S-doped wurtzite ZnO (8.33% anion substitution) (Zn₄₈O₄₄S₄ cell at its equilibrium lattice parameters) was studied in r²SCAN+rVV10, where its mean Bader charge of Zn equals 1.26 e, its mean Bader charge of O equals -1.29 e and its mean Bader charge of S equals -1.01 e.

Within RPBE//r²SCAN+rVV10, the removal of one surface atom as SnBr4(g) on HBr-covered rutile SnO₂(110) (3.1 HBr/nm², initially bare) (1.29 nm² surface cell) (remark: not checked against measurements; an upper bound; sensitive to the slab's thickness) is found to have a removal energy (at the easiest site found, with any ligands taken from the surface) of 3.51 eV.

Within r²SCAN-D4/SMD//B3LYP-D4, the wet chemical oxidation of the Si-Si bond in silicon (cluster model SiH(SiH₃)₂-SiH₃) by aqueous HO₂⁻ (6 more waters included explicitly, 1 mol dm⁻³ etchant, oxidation proceeds stepwise) (remark: this method missed its lab check; the change with temperature is unreliable) is found to have a log10 of the Eyring rate per bond in s⁻¹ (80 °C, 1 mol/L of etchant) of 5.3.

an extra La atom in amorphous SiO2 of ordinary density, built by bond switching (charge +1, Fermi level at mid-gap, mean over cells' lowest sites) was studied in PBEsol on r²SCAN geometries (remark: not checked against measurements; the glass is a bond-switching model), where its solution energy (against bulk La) equals -1.20 eV and its solution energy (against a free La atom) equals -5.94 eV.